Calculated properties

1. gas-phase reaction Ru(Me-amd)2(CO)2 + NH3 → Ru(NH2)(Me-amd)(CO)2 + HMe-amd, Me-amd: N,N'-dimethylacetamidinato: PBE0-D3(BJ) modulus of the imaginary harmonic frequency of the transition structure 860 cm-1, interatomic distance between nitrogen and hydrogen in the transition state, for the bond that breaks 1.313 Å, interatomic distance between ruthenium and nitrogen in the transition state, for the bond that breaks 3.230 Å, forming N-H bond length in the transition state 1.232 Å, forming Ru-N bond length in the transition state 2.118 Å
2. amorphous InGaZnO4 (cooled at 270 K/ps), O atom (bonded to 1 In and 3 Ga at 1.92 to 2.19 Å), defect-free, quenched sample 4: r2SCAN with semicore states (remark: such values missed their lab check; a learned potential made the glass) ¹⁷O QCC (C_Q) -1.38 MHz
3. polar orthorhombic (Pca21) ZrO2 with La on 3.12% of the cation sites and F on 1.56% of the anion sites, stress-free, one quasi-random Zr31LaO63F cell, uniform polarization reversal with the polar and spacer layers swapping roles: r2SCAN+rVV10 (remark: this method missed its lab check; real films switch at far lower fields) intrinsic switching field from the maximum slope of the energy path, forward 9.8 MV/cm, backward-switching intrinsic E$_{c}$, from the steepest gradient of the energy–polarization path 8.3 MV/cm
4. tetragonal (P42/nmc) ZrO2 with Gd on 12.5% of the cation sites, Ce on 6.25% of the cation sites and compensating vacancies on 3.12% of the O sites, stress-free, one quasi-random Zr26Gd4Ce2O62 cell: r2SCAN+rVV10 average effective coordination number of O 3.5, mean bond distance of O to its bonded neighbours 2.182 Å
5. CuAu-I ordered InGaAs$_{2}$ [P$\bar{4}$m2, No. 115], nickel interstitial defect (Ni$_{i}$), alloy with ordered site occupancies, in the most stable geometry found along its diffusion pathway: r²SCAN (remark: a rival form or path lies close; not checked against measurements) relaxation volume ΔV$_{rel}$ of the 0 charge state 7.2 Å^3
6. Σ5 (210)[001] symmetric tilt grain boundary in bcc Ta: r²SCAN (remark: not checked against measurements; may depend on the cell's size) work of separation relative to the crystal's relaxed free surfaces 4.04 J m⁻²
7. the sublimation Mg2(dmamp)2(acac)2(s) → Mg2(dmamp)2(acac)2(g), molecular crystal, space group P-1, 1 formula unit per primitive cell: r2SCAN+rVV10//rev-vdW-DF2 (remark: the same calculation in rev-vdW-DF2 missed its lab check on differences between like compounds) sublimation energy excluding zero-point and thermal contributions 155.0 kJ mol⁻¹, heat of sublimation at 298 K 150.0 kJ mol⁻¹
8. an O vacancy near the interface of Al2O3 on Al0.25Ga0.75N(0001), 0.8 Å into the amorphous Al2O3 from interface 1, the Ga face, (0001), of Al0.25Ga0.75N against Al2O3, at a site bonded to 2 Al + 1 Ga, Fermi level at the VBM of Al0.25Ga0.75N, against O2 molecules: r²SCAN (remark: one site in one model; a nearby site is lower; a lower state of another sort isn't counted; a lower structure may be missing; not checked against measurements) formation energy of the +2 charge state 1.97 eV
9. amorphous InGaZnO_x (In/Ga/Zn molar ratio 3/1/2), In atom (with a share of the trapped electrons; neighbours O at 2.15, 2.22 and 2.49 Å; nearest metal Zn at 2.96 Å; 3.93 Å from the defect) at interstitial H (charge -1; as a hydroxyl; nearest metals Zn at 2.4 Å, Zn at 2.4 Å, Zn at 2.6 Å, In at 2.6 Å and In at 2.7 Å): LAK on r2SCAN geometries (remark: such values missed their lab check, which had only other elements; a learned potential made the glass; it may ionize in a larger cell; metals trap two of the electrons, and in HSE06 such forms are almost never as stable as charge +1) nuclear quadrupole interaction constant C_Q(¹¹⁵In) -376 MHz, EFG asymmetry parameter η 0.61
10. gas-phase dissociation BMe3(NH3) → BMe3 + NH3: B2GP-PLYP-D3(BJ)//ωB97X-D3(BJ) (remark: not checked against measurements) BDE at 0 K 0.50 eV
11. the reaction SiH3F* → SiH2F* + H* on Ir(211): optB88-vdW//rev-vdW-DF2 (remark: not checked against measurements; a pose with a barely broken bond is lower) ΔE$_{rxn}$ (species adsorbed separately) -1.73 eV
12. interstitial B at the Σ5 (210)[001] symmetric tilt grain boundary in CsCl-type RuAl, one solute atom per 1.19 nm²: RPBE (remark: not checked against measurements) change in ideal work of separation per segregant atom, Rice-Wang thermodynamic model, segregant at its most favourable site on either fracture surface (negative if embrittling) -0.15 eV
13. bcc Mo, substitutional tungsten (W$_{Mo}$): GGA-PBEsol (remark: this method missed its lab check) formation energy relative to the unstrained crystal at -1.5% hydrostatic volume strain 11 meV, formation energy relative to the unstrained crystal at +1.5% hydrostatic volume strain -9 meV, E$_{f}$(ε) − E$_{f}$(0) for biaxial strain ε = -2% in the (110) plane 21 meV, E$_{f}$(ε) − E$_{f}$(0) for biaxial strain ε = +2% in the (110) plane -8 meV, ΔE$_{f}$ at -1% strain under uniaxial stress along [100] 4 meV, ΔE$_{f}$ at +1% strain under uniaxial stress along [100] -3 meV
14. Br$_{2}$ on fluorinated monoclinic HfO$_{2}$($\bar{1}$11) with 18.3 F/nm², adsorbed as the whole molecule, 0.76 per square nanometre: rev-vdW-DF2//r2SCAN+rVV10 (remark: not checked against measurements; the surface is metastable, as it has a lower form) E$_{slab}$+ads − E$_{slab}$ − E$_{ads}$,free -0.32 eV
15. pristine Ru(0001), reaction thiophene → C4H3S* + H* (by C-H scission), A = 1.01 nm², P = 10 Pa: transition-state theory on rev-vdW-DF2//r2SCAN+rVV10 (remark: this method missed its lab check on sticking probabilities; with estimated vibrations) k$_{B}$ T² d ln k/dT for the reaction from the adsorbed state at 250 °C 0.73 eV, base-10 logarithm of the unimolecular rate constant from the adsorbed state in s⁻¹ at 250 °C 6.5, log10 of the backward rate constant (s⁻¹) at 250 °C 8.1, log10 of the reactive sticking coefficient at 250 °C 0.0
16. gas-phase dissociative ionization e⁻ + Hf(OMe)4(CO) → Hf(OMe)3(CO)⁺ + OCH3 + 2 e⁻: B2GP-PLYP-D3(BJ)//ωB97X-D3(BJ) (remark: not checked against measurements) 0 K thermochemical limit for the reaction 9.98 eV
17. amorphous In-Ga oxide (In:Ga = 1:1), In atom (bonded to 6 O; to 5 O without the defect; 3.82 Å from the defect) at interstitial H (charge -1; as H on metal; nearest metals In at 1.9 Å, In at 2.0 Å, Ga at 2.6 Å, In at 2.9 Å and Ga at 3.4 Å): r²SCAN (remark: such values missed their lab check, which had only other elements; a learned potential made the glass; usually not the lowest form at this charge; includes a lasting rearrangement of the glass) nuclear quadrupole interaction constant C_Q(¹¹⁵In) -293 MHz, EFG asymmetry parameter η 0.49
18. Ge-doped 4H-SiC (P6₃mc, 0.781% of C sites substituted, 3.8×10²⁰ cm⁻³), periodic neutral impurity centers of 3m symmetry, pseudo-cubic site with a first shell of 4 Si, pristine r2SCAN lattice vectors, non-SOC calculation: r²SCAN (remark: not checked against measurements; another form is close in energy, and other methods may prefer it) change in CBM energy due to doping, with the host atom cores as reference -0.005 eV, CBM spectral weight 94 %, projection of the CBM state onto Ge 0.8 %
19. acid dissociation [Si(H$_{3}$SiO$_{4}$)(OH)$_{3}$] ⇌ [Si(H$_{2}$SiO$_{4}$)(OH)$_{3}$]⁻ + H⁺ in water, ligand, in any protonation state: silicate: r2SCAN-D4/SMD//B3LYP-D4 with 12 explicit outer waters (remark: the same calculation in ωB97M-V/SMD missed its lab check; the method's mean absolute error on like measurements is 2.6 log units; a structure keeps a stray imaginary mode) pKa (25 °C) 4.8
20. cluster of 2 molybdenum atoms on the (0001) face of α-Al$_{2}$O$_{3}$ fluorinated with 15.3 bridging fluorine atoms per square nanometer, most favorable lying-down configuration: r2SCAN+rVV10 min. d(Mo–Mo), intracluster 2.01 Å, d$_{min}$(F_surf) 3.03 Å, cluster net charge from Bader analysis 0.08 e, Σm_Hirshfeld over the cluster atoms (spin only) 0.0 μ_B, energy to detach the cluster from the support with its shape held frozen (positive if bound) 0.26 eV
21. gaseous Si(CF3)Cl3, name: trichloro(trifluoromethyl)silane: r2SCAN-D4//ωB97X-D3(BJ) (remark: this method's mean absolute error is over its lab check's limit) electron affinity (adiabatic) 1.04 eV
22. CuAu-ordered GaAlAs2 [P-4m2], Au on Ga's site, an ordered alloy, with the pure elements as reservoirs: r2SCAN with HSE06 band edges (remark: not checked against measurements) formation energy with the Fermi level at midgap 2.25 eV, favoured charge state with the Fermi energy at the middle of the band gap -1 e
23. polar orthorhombic ZrO$_{2}$ (space group Pca2₁), (011)-oriented film, -1% biaxial strain: r²SCAN (remark: not checked against measurements) one third of the trace of the static dielectric tensor at fixed strain 25.0, through-thickness static dielectric constant at fixed strain 27.1, direction-averaged optical permittivity 5.05, static dielectric constant along the long a axis at fixed strain 21.2, static dielectric tensor component ε$_{22}$ at constant strain 27.2, ε$_{c}$ at fixed strain (static, polar axis) 26.7
24. an O vacancy with added F near the interface of amorphous Al2O3 on amorphous SiO2, 0.6 Å into the amorphous Al2O3 from interface 1: HSE (remark: one site in one model; includes a wider rearrangement of the stack; an unsure charge correction; not checked against measurements) reaction energy of passivation with F$_{2}$ as the atomic reservoir, E$_{F}$ at midgap of amorphous Al$_{2}$O$_{3}$ (negative if exothermic) -6.04 eV, energy of reaction for passivation from HF with 1/2 H$_{2}$ given off, Fermi energy at midgap of amorphous Al$_{2}$O$_{3}$ (negative = exothermic) -3.13 eV
25. zinc-blende GaAs [F-43m], Sr on Ga's site, charge -1, Sr relaxed off the site, no free-carrier scattering, 1e20 defects/cm³, 300 K, relaxation-time approximation: HSE06 (partly with r2SCAN force constants) + T-matrix and Boltzmann transport (remark: the same calculation in r2SCAN missed its lab check on dopants that give free carriers; the defect's scattering is probably a little low; from a small supercell, whose images affect the defect strongly) ν at 50% cumulative κ$_{L}$ 2.3 THz, phonon MFP Λ at κ$_{cum}$/κ$_{L}$ = 50% 70 nm
26. reaction Ti(CH3CH(CH3)OH)(CH3CH(CH3)O)(NH2)* → Ti(CH3CH(CH3)O)(NH2)* + CH3CH(CH3)OH* on N/Ti-terminated TiN(100): r2SCAN+rVV10//rev-vdW-DF2 (remark: this method puts whole depositions too far uphill) ΔE$_{rxn}$ (species adsorbed separately) 0.05 eV
27. the gas-phase dissociative ionization e⁻ + WSF → WF + S⁺ + 2 e⁻: PBE0-D3(BJ)//ωB97X-D3(BJ) (remark: not checked against measurements) 0 K thermochemical limit for the reaction 16.01 eV
28. wurtzite AlN alloyed with Ca and Ge at 8.33% and 8.33% of the cation sites, respectively, 0 GPa, Al$_{40}$Ca$_{4}$Ge$_{4}$N$_{48}$ quasirandom supercell, single configuration, one polar domain: GGA-PBEsol (remark: not checked against measurements) piezoelectric tensor element e33 1.50 C/m2, piezoelectric tensor element e31 -0.57 C/m2, piezoelectric tensor element e15 -0.39 C/m2, piezoelectric stress constant e$_{31}$,f of a clamped thin film -1.10 C/m2
29. Re_Mo–V_Se complex in free-standing monolayer 2H-MoSe$_{2}$: r2SCAN+rVV10 preferred charge state when the Fermi level lies at the middle of the band gap 0.00 e
30. bond cleavage in adsorbed SiClF$_{3}$ yielding SiF$_{3}$* + Cl* on the Mo/Si termination of tetragonal MoSi$_{2}$(110): harmonic transition-state theory on r2SCAN+rVV10//rev-vdW-DF2 (remark: the same calculation in rev-vdW-DF2 missed its lab check on barriers) log10 k$_{fwd}$ (s⁻¹) at 200 °C 7.7, log10 k$_{fwd}$ (s⁻¹) at 300 °C 8.5, log10 k$_{fwd}$ (s⁻¹) at 400 °C 9.1, log10(k$_{rev}$/s⁻¹) at 300 °C, per site at unit coverages -1.5, log10 of the reactive sticking coefficient at 300 °C -3.1
31. B1 MgO, platinum interstitial defect (Pt$_{i}$): HSE nearest-neighbour Pt–O distance, charge state +2 1.93 Å, nearest-neighbour Pt–O distance, charge state +1 1.95 Å, nearest-neighbour Pt–O distance, charge state 0 1.95 Å
32. W monovacancy in a-W$_{2}$N, averaged over sites: RPBE on r2SCAN geometries (remark: not checked against measurements; a learned potential made the glass; sites were chosen for an easy hop of the host's atom) vacancy migration energy by exchange with an adjacent W atom 1.60 eV